the I2 stacking fault on (0001) in a random hcp Ru0.667Rh0.333 alloy (without segregation) was studied in PBEsol on r2SCAN geometries (remark: the same calculation in r2SCAN missed its lab check), where its fault energy equals 381 mJ/m².
one Zr atom on free-standing pristine monolayer h-BN was studied in HSE06+rVV10 on r2SCAN+rVV10 geometries (remark: not checked against measurements; assumes that the spin changes freely), where its barrier to pass through the sheet from where it lands equals 5.60 eV.
An N atom (in C9H24HfN3; bonded to 2 C and Hf; accepting an H bond from O) of the adsorbed product of the step O-H* + Hf(NEtMe)4 → O-Hf(NEtMe)3* + HNEtMe on non-crystalline SiO₂ carrying 4.1 OH per nm² of surface (surface concentration Γ = 0.69 nm⁻²) was studied in PBEsol ΔSCF on r2SCAN+rVV10 geometries (remark: its lab check passed, but had no case like this; one small patch, and a learned potential made the glass; the surface is metastable, as it has a lower form; the product may have lower forms), where its core-level N 1s binding energy (from the vacuum level of the adsorbate-free surface, calibrated to one measured line) equals 403.81 eV.
Within optB86b-vdW on r2SCAN geometries, W migration by the vacancy mechanism in W [Im-3m] (self-diffusion) is found to have an activation energy of diffusion with equilibrium vacancies of 5.01 eV.
the protonolysis reaction SiCl(CH₃)₃(g) + HI(g) → SiI(CH₃)₃(g) + HCl(g) was studied in ωB97X-D3(BJ), where its activation entropy at 298 K and 1 bar (from separated reactants, singlet path) equals -137.8 J/(mol K) and its zero-point contribution to the activation enthalpy (from separated reactants, singlet path) equals 3.4 kJ/mol.
Within DFT-PBEsol, the Naᵢ defect in zinc-blende gallium monoarsenide [F4̄3m, No. 216] (charge state +1) is found to have a distance from Na to Ga (the 4 nearest Ga) of 2.65 Å, a stretching force constant between Na and Ga (the 4 nearest Ga) of 2.9 eV/Å², a distance from Na to As (the 6 nearest As) of 2.86 Å and a stretching force constant between Na and As (the 6 nearest As) of 1.5 eV/Å².
The reaction O-H* + MoCl5 → O-MoCl4* + HCl at a full inhibitor layer of (dimethylamino)trimethylsilane (bound by SiMe3(NMe2) + H* → SiC3H9* + C2H7N; 3.0 per nm²), less one molecule per cell, on hydroxylated m-ZrO₂(1̄11) with 4.5 bridging OH/nm² (surface cell area 1.33 nm²) was studied in rev-vdW-DF2//r2SCAN+rVV10 (remark: not checked against measurements), where its reaction energy (from the separated reactants to the adsorbed products) equals -1.65 eV and its reaction energy (from the separated reactants to the separated products) equals -1.84 eV.
The reaction Al* + 3 Hacac(g) → Al vacancy holding 3 H + Al(acac)3(g) at a top Al atom (originally bonded to 3 O) on clean α-Al₂O₃(0001) surface (1.37 nm² supercell) was studied in ωB97M-V//r2SCAN+rVV10 (remark: r2SCAN+rVV10 missed its lab check on which materials etch), where its overall reaction energy per atom removed equals -3.21 eV.
SOCl₂ on Ru(0001) bearing a (2×2) quarter layer of O at hcp sites (0.99 intact molecules per nm²) was studied in rev-vdW-DF2 (remark: not checked against measurements; at best metastable, as a reacted form is lower in r2SCAN+rVV10), where its adsorption energy (negative if bound) equals -0.76 eV.
An added O atom (bonded to 3 Hf at 2.02 to 2.24 Å; 0.8 Å into the amorphous HfO2 from the SiO2/HfO2 interface nearest the channel's lower face) at interstitial O (charge -2; 0.8 Å into the amorphous HfO2 from the SiO2/HfO2 interface nearest the channel's lower face) in a stack of (110) silicon with HfO₂ over an interlayer of SiO₂ was studied in DFT-HSE06 (remark: one small model of the interface; includes a wider rearrangement of the stack), where its intrinsic-atomic-orbital (IAO) charge of O (ground state) equals -0.81 e.
an O vacancy in a stack of amorphous Al2O3 between TiN(001) electrodes (3.5 Å from the electrode's outer plane at interface 2, in the amorphous Al2O3, at a site bonded to 3 Al, 8.6×10¹³ per cm²) was studied in DFT-HSE06 (remark: one site in one model; unstable Bader basins), where its number of Bader electrons that the electrode gains from the defect equals 0.00.
Within ωB97X-D3(BJ), gaseous Rh(acac)(cod) (name: (acetylacetonato)(1,5-cyclooctadiene)rhodium) is found to have a Rh-O distance (center to ligand) of 2.050 Å, a shortest Rh-C distance (center to ligand) of 2.090 Å, a longest Rh-C distance (center to ligand) of 2.106 Å, a O-Rh-O angle of 91 degrees and a O-Rh-cod angle of 135 degrees.
W(NtBu)2(NMe2)2 adsorbed on hydroxylated hexagonal La2O3(0001), with 10.0 OH per nm² (0.83 intact molecules per nm²) was studied in ωB97M-V//r2SCAN+rVV10 (remark: not checked against measurements; one of several forms of this termination; the surface is metastable, as it has a lower form; a bond of the surface opens), where its adsorption energy (negative if bound) equals -1.44 eV.
Within r2SCAN-D4//ωB97X-D3(BJ), the Re⁺ + H + 2e⁻ channel of gas-phase ReH electron ionization (remark: not checked against measurements) is found to have a thermochemical threshold energy at 0 K of 9.68 eV.
a single oxygen vacancy with an added NH unit near the amorphous Al₂O₃/amorphous InGaZn₄O₇ heterointerface (0.2 Å from interface 1 on the amorphous Al₂O₃ side) was studied in DFT-HSE06 (remark: one site in one model; a nearby site is lower; a lower state of another sort isn't counted; the passivant doesn't stay bonded at the defect; not checked against measurements), where its binding energy (positive if bound) relative to a free NH radical (charge +1 before and after) equals 3.88 eV.
an isolated slab with 8 metal-atom layers built from bulk ferroelectric Pca21 HfO₂ in the (101) orientation (polar axis: c, cell: 1x2 (73 Å²), positive face: F⁻ added, negative face: F replaces O, 3 of each per cell) was studied in r2SCAN+rVV10 (remark: not checked against measurements), where its spacing between cation layers 7 and 8 (counted from the polarization's positive face) equals 1.726 Å.
Within LAK with a full core hole on r2SCAN geometries, an O atom (neighbours Ga at 1.84 Å (which has 4 O), In at 2.08 Å (5 O), In at 2.13 Å (5 O); 2.16 Å from the defect) at an O vacancy (charge +2; the missing O was bonded to 4 In; nearest metals In at 2.3 Å, In at 2.3 Å, In at 2.5 Å, In at 3.0 Å and In at 3.2 Å) in amorphous indium-gallium oxide (3:1 In:Ga) (remark: such values missed their lab check; a learned potential made the glass; includes a lasting rearrangement of the glass) is found to have a shift of the onset of the O K-edge absorption (relative to the same atom without the defect) of -0.18 eV and a shift of the centroid of the O K-edge absorption (relative to the same atom without the defect) of -0.38 eV.
an unsupported (1̄11) nanosheet comprising 5 cationic layers of m-Hf₀.₅Zr₀.₅O₂ (P21/c) (Hf and Zr on alternate atomic planes, top and bottom surfaces each with 2 × (2 F in place of one O) per 44 Å² cell) was studied in r2SCAN+rVV10 (remark: the same calculation in HSE06 missed its lab check; the k-mesh can miss a band edge), where its ionisation energy (from the bulk band edge, face with the higher vacuum level) equals 9.14 eV and its ionisation energy (from the bulk band edge, face with the lower vacuum level) equals 8.27 eV.
CH₃F* → CH₃* + F* on Al/Ir-terminated IrAl(110) was studied in harmonic transition-state theory on optB88-vdW//rev-vdW-DF2 (remark: the same calculation in rev-vdW-DF2 missed its lab check on barriers), where its log10 of the forward rate constant in s⁻¹ (200 °C) equals 5.0, its log10 of the forward rate constant in s⁻¹ (300 °C) equals 6.4, its log10 of the forward rate constant in s⁻¹ (400 °C) equals 7.5, its log10 of the backward rate constant in s⁻¹ (300 °C, per site at unit coverages) equals -3.8 and its log10 of the reaction probability per collision from the gas (300 °C) equals -5.7.
the Al monovacancy on the Ca termination of C15-type Al₂Ca(311) (most stable termination, unreconstructed) was studied in DFT-r2SCAN (remark: this method missed its lab check on pure metals' adatoms; this ideal face wouldn't be stable in equilibrium), where its migration barrier (along [0-11]) equals 1.10 eV and its activation energy of diffusion, formation plus migration (along [0-11], stoichiometric crystal at 300 °C) equals 1.36 eV.
Within HSE06 on r2SCAN geometries, an In atom (neighbours O at 2.16, 2.17, 2.19, 2.20, 2.29 and 2.33 Å; nearest metal Zn at 3.04 Å; 5.35 Å from the defect) at an O vacancy (charge +1; the missing O was bonded to 2 In and 1 Zn; nearest metals In at 1.9 Å, In at 1.9 Å, Zn at 2.9 Å, Zn at 3.4 Å and Ga at 3.6 Å) in glassy InGaZnO₄ (remark: not checked against measurements; a learned potential made the glass; this method's Ga and In couplings were 30 to 70% too small in two measured radicals; the isotropic part lacks core polarization; this form is never the stable one in HSE06) is found to have an isotropic ¹¹⁵In hyperfine coupling of 14.2 MHz, a principal ¹¹⁵In hyperfine value (smallest in size) of 13.3 MHz, a principal ¹¹⁵In hyperfine value (middle in size) of 13.3 MHz and a principal ¹¹⁵In hyperfine value (largest in size) of 16.0 MHz.
Within PBEsol + Boltzmann transport with a constant mean free path, NbReSi [Ima2, No. 46] (at the r2SCAN equilibrium geometry, lattice constants ordered c < a < b) (remark: the same calculation in r2SCAN missed its lab check; the mean Hall coefficient's sign depends on the scattering that is assumed) is found to have an ordinary weak-field Hall coefficient at 295 K (negative if electron-like) (field along a) of 10.9 ×10⁻¹⁰ m³/C, an ordinary weak-field Hall coefficient at 295 K (negative if electron-like) (field along b) of -8.68 ×10⁻¹⁰ m³/C, an ordinary weak-field Hall coefficient at 295 K (negative if electron-like) (field along c) of 4.86 ×10⁻¹⁰ m³/C and an ordinary weak-field Hall coefficient at 295 K (negative if electron-like) (averaged over directions) of 2.36 ×10⁻¹⁰ m³/C.
Within r2SCAN-D4/SMD//B3LYP-D4, F⁻ attack on a Si(GeH₃)₂F-GeH₃ cluster representing SiGe with Si–Ge bond rupture in aqueous medium (associative attack at 1 molar etchant, with 3 more water molecules included explicitly) (remark: this method missed its lab check; no saddle was found, so a constrained structure stands in for it; in ωB97M-V/SMD it lies below a neighboring minimum, so is no barrier from that side) is found to have a Gibbs energy of the first transition state relative to the separated reactants (Si-F forms, 25 °C) of 32.8 kJ/mol and a Gibbs energy of the third transition state relative to the separated reactants (Si-O forms, 25 °C) of 48.9 kJ/mol.
The etch step (*O)2(*SiCl)SiCl + HCl(g) → (*O)(*SiCl)SiCl2 + *OH (HCl breaking the Si-O back bond; O inserted in two of its back bonds) on silicon (100) surface in the 2×1 reconstruction with one chlorine atom at each end of every dimer (cell area 1.18 nm²) was studied in RPBE//r2SCAN+rVV10 (remark: r2SCAN+rVV10 missed its lab check on barriers), where its activation barrier (from the adsorbed state) equals 1.93 eV, its transition-state energy (relative to the separated reactants) equals 1.98 eV, its reverse barrier equals 1.01 eV and its overall barrier (largest rise from any state to a later one) equals 1.98 eV.
wurtzite AlN containing 41.7 at.% gadolinium relative to total cations (zero external stress, random alloy modelled by one Al₂₈Gd₂₀N₄₈ SQS) was studied in r2SCAN+rVV10, where its density equals 5.906 g/cm³, its effective polar phonon frequency (perpendicular to c) equals 489 cm-1 and its effective polar phonon frequency (along c) equals 427 cm-1.
Within r2SCAN ΔSCF on r2SCAN+rVV10 geometries, a surface Ti atom (bonded to 6 O; 1.5 Å below the adsorbate-free surface's top heavy atom) beside the adsorbed product of the step O-TiCl3* + H2O → O-TiCl2(OH)* + HCl (earlier: TiCl4 binds at O-H and loses Cl as HCl) on hydroxylated anatase TiO₂(001) surface (4.7 terminal OH/nm²) (surface concentration Γ = 0.78 nm⁻²) (remark: its lab check passed, but had no case like this; the real surface's full reconstruction is left out; its calibration, in a metal, may not carry over; the product may have lower forms; less sure for a transition metal in a compound) is found to have a core-level Ti 2p3/2 binding energy (from the vacuum level of the adsorbate-free surface, calibrated to one measured line) of 463.61 eV.
Within transition-state theory on r2SCAN+rVV10 (no better than guessing on published processes), the initial uptake of SiH4 with no inhibitor on (100)-oriented Ge substrate (2×1, every dimer atom bonded to one H) relative to an amorphous SiO₂ substrate (4.1 OH/nm²) (under 10 Pa of precursor) (remark: this method missed its lab check on sticking probabilities; first steps on ideal surfaces, not a film's selectivity; one patch of a glass that a learned potential made; the slab has a lower form; this approach missed its lab check on selectivity) is found to have a log10 of the uptake rate on H-terminated Ge over that on SiO2 (400 °C) of -3.0, a log10 of the uptake rate on H-terminated Ge over that on SiO2 (500 °C) of -2.4 and a log10 of the uptake rate on H-terminated Ge over that on SiO2 (600 °C) of -1.9.
N_O in amorphous In-Ga-Zn-O (In:Ga:Zn = 5:1:6) (site average) was studied in HSE06 (relaxed in HSE06) (remark: a learned potential made the glass; not checked against measurements, and a related check on crystals missed), where its reaction energy of filling the O vacancy (negative if favourable) (from ½N2, charge 0 when empty and -1 when filled, Fermi level at the conduction band minimum) equals 1.23 eV and its reaction energy of filling the O vacancy (negative if favourable) (from ½N2, charge +2 when empty and -1 when filled, Fermi level at the conduction band minimum) equals 1.31 eV.
Within ωB97X-D3(BJ), gaseous TiOBr2⁺ (doublet, cation of: dibromooxotitanium) is found to have a zero-point energy of 0.141 eV.
Within r2SCAN+rVV10, Cd/1H-WSe₂ monolayer with one upper-face Se monovacancy (one Cd atom, no substrate) (adsorbed from above) is found to have a Bader charge of Cd of 0.38 e, a Hirshfeld moment of Cd of 0.17 μB, a net spin moment of 2 μB and a shortest Cd-W distance of 2.82 Å.
Within ωB97M-V//PBE0-D3(BJ), the gas-phase reaction SiH3(tBu) → SiH2 + isobutane is found to have a reaction enthalpy at 298 K of 213.4 kJ/mol, a Gibbs energy of reaction at 298 K and 1 bar of 166 kJ/mol, a Gibbs energy of reaction at 500 K and 1 bar of 134 kJ/mol and a Gibbs energy of reaction at 700 K and 1 bar of 104 kJ/mol.
The reaction Hf(NMe2)4 → Hf(NMe2)3* + NMe2* (Hf(NMe2)4 = tetrakis(dimethylamido)hafnium) at a full inhibitor layer of ethanol (bound by EtOH → C2H5O* + ½ H2; 5.9 per nm²), less one molecule per cell, on clean Mo(110) surface (surface cell area 1.54 nm², p = 10 Pa) was studied in transition-state theory on optB88-vdW//r2SCAN+rVV10 (remark: not checked against measurements; a product has no bond to the surface, and might desorb; the inhibitors move aside, over an unknown barrier; the product can fall back, so it assumes a further step that takes 1 s; the reference layer relaxed to a lower form; with estimated vibrations), where its log10 of the net rate per site in s⁻¹, ignoring competing reactions (150 °C) equals -32.0, its log10 of the net rate per site in s⁻¹, ignoring competing reactions (250 °C) equals -29.5 and its log10 of the net rate per site in s⁻¹, ignoring competing reactions (350 °C) equals -27.9.